Simulation summary

- GaBN2 (No. 160): GGA-PBEsol aggregate shear-wave velocity VS 5.051 km/s, θD from elastic constants 817.9 K
- LaPdPtGe2 (No. 5): MACE-MPA-0 (machine-learned potential) (remark: doubtful: it relaxed to a cell whose proportions differ from the given one's by over 8%) aggregate shear-wave velocity VS 1.732 km/s, θD from elastic constants 215.0 K
- TaW2Mo5 (No. 131): PET-OMat-S (machine-learned potential) aggregate shear-wave velocity VS 2.952 km/s, θD from elastic constants 388.6 K
- Fe5Pb (P4/mmm): GGA-PBEsol aggregate shear-wave velocity VS 2.087 km/s, θD from elastic constants 294.0 K
- Ni4Sn (No. 166): r²SCAN aggregate shear-wave velocity VS 2.237 km/s, θD from elastic constants 317.6 K
- In4P2BiSb (No. 6), Pm order with 83% unlike pairs: PET-MAD-S 1.6 (machine-learned potential) aggregate shear-wave velocity VS 2.013 km/s, θD from elastic constants 213.7 K
- K3Ag2AuAs2 (No. 1): PET-OMat-S (machine-learned potential) aggregate shear-wave velocity VS 1.336 km/s, θD from elastic constants 145.1 K
- ZrCrAs (No. 62): GGA-PBEsol aggregate shear-wave velocity VS 3.371 km/s, θD from elastic constants 444.8 K